Computed values

monoclinic Sn₂Mo₂S₅Se₃ (Cm), freestanding sheet, N = 2 layers by HSE06+D3 (remark: doubtful) → electron affinity 4.9 eV
WMoSe2Te2 (Pmm2), neutral Se-on-Te antisite (next to 3 W), 24-atom cell, from the pure elements by r2SCAN+rVV10 → formation energy -0.7 eV
Ba4Se2IBr (P2/m), Te substituting for Se (site 2 of 2), 1 in 8 by HSE06 → substitution energy 0.6 eV
hexagonal Pd₅AgSn₃ (P6₃/mcm), neutral vacant Pd site (Va_Pd) (11-fold site), supercell size: 36 atoms by r2SCAN → mean outward shift of the defect site's first shell of neighbours -0.071 Å, largest shift of a host atom 0.241 Å
monoclinic Ba₄BiTeO (P2₁/m), neutral vacant Bi site (Va_Bi), supercell size: 28 atoms by r2SCAN+rVV10+SOC → density of states within about 0.4 eV of the Fermi level 0.720 states/eV per atom
tetragonal Mg₃Sc₄Hf (P4/mmm) by PBEsol → bulk modulus 56 GPa
(001) orthorhombic CoPt₂ surface (Cmcm), t_film = 5.7 Å by PBEsol → work function 5.4 eV
(10-10) rhombohedral PdNiF₆ surface (R-3), t_film = 7.1 Å by BEEF-vdW → work function 7.9 eV
tetragonal Ag₂HgSnTe₄ (I-42m), Cd at the Hg position (Cd_Hg), 1 in every 4 substituted by PET-MAD-S 1.6+D3(BJ) (machine-learned potential) → substitution energy -0.7 eV
tetragonal V₃Cr₅ (P4/mmm), neutral vacant Cr site (Va_Cr) (next to 9 Cr and 5 V), supercell size: 32 atoms by r2SCAN+rVV10 → density of states within about 0.4 eV of the Fermi level 0.814 states/eV per atom
HfZr3SiC2 (Cmcm) by r2SCAN → density 7.476 g/cm³, mean distance to the nearest neighbour 2.357 Å, lattice constant a 3.422 Å, lattice constant b 11.26 Å, lattice constant c 11.63 Å, mean distance from Zr to its 2 nearest neighbours 2.337 Å
(001) monoclinic BaTeSe₂ surface (C2/c), t_film = 3.6 Å by HSE06+BSE → binding energy of the lowest direct exciton 1.201 eV, energy of the lowest bright exciton 0.781 eV
tetragonal Ti₂CrIr (P4/mmm) by mBEEF (remark: doubtful: it includes the strain energy of another functional's geometry) → formation energy -0.5 eV/atom
(10-10) hexagonal Ag₅Se surface (P-62m), t_film = 8.7 Å by HSE06 → work function 4.1 eV
(11-20) trigonal KLiPdCl₆ surface (P312), t_film = 9.4 Å by rSCAN → electron affinity 7.1 eV
tetragonal Rb₂KMnF₆ (I4/m), S at the F position (S_F) (4-fold site), 1 in every 18 substituted by HSE06 → lattice constant c 8.817 Å, mean distance from the doped site to its nearest neighbour 2.198 Å, change in volume per atom 4.120 %